Calculated properties

We ran HSE06 on TiVC (space group #11) and found that its D(E) averaged from about 0.2 eV below to about 0.2 eV above EF is 0.494 states/eV per atom. When TiNiCuIn (space group F-43m) is calculated with PBEsol, the D(E) averaged from about 0.2 eV below to about 0.2 eV above EF is 0.511 states/eV per atom and the average Fermi velocity is 3.174 10⁵ m/s.